First-principles data

Calculations on B2 AlY with derived from the RPA on formation and cohesion (on PBEsol's orbitals) yield a heat released on formation per unit weight in the random phase approximation of 0.784 kJ/g.
Calculations on FeSi in Pm3̄m with derived from the RPA on formation and cohesion (on PBEsol's orbitals) yield a heat released on formation per unit weight in the random phase approximation of 0.649 kJ/g.
Calculations on TiZrB₄ in P6/mmm with derived from the RPA on formation and cohesion (on PBEsol's orbitals) yield a heat released on formation per unit weight in the random phase approximation of 3.325 kJ/g.
Calculations on NbTiC₂ in R3̄m with derived from the RPA on formation and cohesion (on PBEsol's orbitals) yield a heat released on formation per unit weight in the random phase approximation of 1.934 kJ/g.